Computed values

MACE-MPA-0 (machine-learned potential) predicts that Ca4Mg4SnGe3 [I4mm] has a mean atomic volume of 25 Å^3/atom.
DFT (r2SCAN) predicts that Cd2Be2S3Se [No. 25] has a mean atomic volume of 20 Å^3/atom.
r2SCAN+rVV10 predicts that W3Cr [Cmmm] has a mean atomic volume of 15 Å^3/atom.
DFT-PBEsol predicts that CsHO [No. 36] has a mean atomic volume of 17 Å^3/atom.